| Crystal | Symmetry | Case | Functional | Remark | Electron band mass [m₀] | measured |
|---|---|---|---|---|---|---|
| tetragonal Ba5Bi2OSe | P4/mmm, tetragonal | at the lattice parameters of Ba5Bi2OTe | PBEsol | - | 0.19 | - |
| orthorhombic HfZr3O8 | C222, orthorhombic | - | r2SCAN | - | 0.65 | - |
| rhombohedral Fr4HgP2 | R-3m, rhombohedral | - | PBEsol | - | 0.23 | - |
| orthorhombic YTaN2O | Ima2, orthorhombic | - | PBEsol | - | 0.44 | - |
| monoclinic Sr2CuAuO4 | C2/m, monoclinic | - | MS-PBEl | - | 1.60 | - |
| monoclinic Al2Ga3N3As2 | C2, monoclinic | (001) biaxial strain, ε_∥ = +3%, ε_⊥ = 0 | HSE06 | - | 0.13 | - |
| SiC | P3m1 | +2% uniaxial strain along [1-100] | LDA | - | 0.36 | unstrained SiC (alpha, wurtzite, P63mc): electron mass 0.6 m_e (300 K) |
| triclinic C8H10N2O6 | P1, triclinic | - | r2SCAN+rVV10 | - | 5.66 | - |
| monoclinic PbGe2F6 | C2/m, monoclinic | - | PBEsol | - | 0.75 | - |
| trigonal CaZrN2O8 | P-3, trigonal | - | AK13 | doubtful | 4.18 | - |
| trigonal Ge2MgS2Te | P-3m1, trigonal | - | r2SCAN | - | 0.23 | - |
| monoclinic CaPb2O5 | C2/c, monoclinic | - | HSE06 | - | 0.26 | - |